Computed values

GGA-PBEsol gives Co substitution for Ti at the (101) TB of C54 TiSi2 (one solute per 0.80 nm² of boundary, lattice parameters ordered a < b < c) (remark: not checked against measurements) an impurity segregation energy at the most favourable site with respect to a substitutional lattice site in bulk TiSi2 (negative = exothermic) of -0.08 eV.